Computed values

compound & system & theory & remark & result \\
\hline
bare Cu(111) slab & reaction [C7H8N]* + HfCl4 → Cl* + [C7H8N]HfCl3 at a full inhibitor layer of p-toluidine (bound by toluidine → C7H8N* + ½ H2; 4.0 per nm²), less one molecule per cell,, supercell area of 1.48 nm² & optB88-vdW//r2SCAN+rVV10 & not checked against measurements & reaction energy from the separated reactants to the separated products 0.37 eV \\
bare Ru(0001) slab & reaction MoO2(acac)2 → C10H13MoO6* + H* (by C-H scission; MoO2(acac)2 = bis(acetylacetonato)dioxomolybdenum), supercell area of 1.57 nm² & optB88-vdW//r2SCAN+rVV10 & not checked against measurements; a structure isn't fully relaxed & annealed-surface reaction energy, separated reactants to adsorbed products -3.80 eV \\
bare TiN(100) slab & reaction [C2H5S]* + Ru(EtCp)2 → EtCp* + [C2H5S]Ru(EtCp) (Ru(EtCp)2 = bis(ethylcyclopentadienyl)ruthenium) at a full inhibitor layer of diethyl sulfide (bound by Et2S → C2H5S* + C2H5*; 2.2 per nm²), less one molecule per cell,, supercell area of 1.78 nm² & rev-vdW-DF2//r2SCAN+rVV10 & not checked against measurements & reaction energy from the separated reactants to the separated products 2.41 eV \\
a-HfO2 (6.7 OH/nm²) & reaction [C2H5O]* + Hf(MeCp)2Me(OMe) → Me* + [C2H5O]Hf(MeCp)2(OMe) (Hf(MeCp)2Me(OMe) = methoxo(methyl)bis(methylcyclopentadienyl)hafnium) at a full inhibitor layer of ethanol (bound by EtOH + OH* → C2H5O* + H2O; 5.9 per nm²), supercell area of 1.19 nm² & optB88-vdW//r2SCAN+rVV10 & not checked against measurements; one patch of a glass that a learned potential made & energy of the adsorbed products relative to the separated reactants -0.21 eV; reaction energy from the separated reactants to the separated products 0.64 eV \\
a-Al2O3 (7.2 OH/nm²) & reaction [C6H6N]* + ZnEt2 → Et* + [C6H6N]ZnEt (ZnEt2 = diethylzinc) at a full inhibitor layer of aniline (bound by aniline + OH* → C6H6N* + H2O; 4.5 per nm²), supercell area of 1.11 nm² & rev-vdW-DF2//r2SCAN+rVV10 & not checked against measurements; one patch of a glass that a learned potential made; the slab has a lower form & energy of the adsorbed products relative to the separated reactants 2.08 eV; reaction energy from the separated reactants to the separated products 0.54 eV \\
bare W(110) slab & reaction Hf(NEtMe)4 → C12H31HfN4* + H* (by C-H scission; Hf(NEtMe)4 = tetrakis(ethylmethylamido)hafnium) at a full inhibitor layer of aniline (bound by aniline → C6H6N* + ½ H2; 2.7 per nm²), less one molecule per cell,, supercell area of 1.48 nm² & optB88-vdW//r2SCAN+rVV10 & not checked against measurements & energy of the adsorbed products relative to the separated reactants -1.58 eV \\
OH-terminated α-cristobalite SiO2(101) (single silanols, 4.9 OH/nm²) & reaction O-H* + Hf(NEtMe)4 → O-Hf(NEtMe)3* + HNEtMe (Hf(NEtMe)4 = tetrakis(ethylmethylamido)hafnium), supercell area of 1.63 nm² & rev-vdW-DF2//r2SCAN+rVV10 & not checked against measurements & energy of the adsorbed products relative to the separated reactants -2.35 eV; reaction energy from the separated reactants to the separated products -1.65 eV; gaseous product desorption energy 0.70 eV \\
amorphous MoO3 with 4.1 OH per nm² (a model of molybdenum's native oxide) & reaction Ru(EtCp)(dmpd) → RuC14H20* (in which its Ru-C bond parts; Ru(EtCp)(dmpd) = (2,4-dimethylpentadienyl)(ethylcyclopentadienyl)ruthenium), 1.46 nm² cell & rev-vdW-DF2//r2SCAN+rVV10 & not checked against measurements; one patch of a glass that a learned potential made; the path was followed in a higher electronic state & energy of the adsorbed products relative to the separated reactants -1.46 eV \\